Computed values

PrZn3P3 (10-11) (P63/mmc) was studied in r2SCAN meta-GGA (remark: may be polar), where its γ_surf equals 0.8 J m⁻².

Within r2SCAN meta-GGA, Mg2ReC2 (010) (Pnma) is found to have a γ_surf of 1.0 J m⁻².

RbLiHgTe2 (001) (Pnma) was studied in r2SCAN+rVV10, where its γ_surf equals 0.3 J m⁻².

The (11-23) surface of NaAgIn2Se4 (R-3m) was studied in r2SCAN+rVV10, where its γ_surf equals 0.6 J m⁻².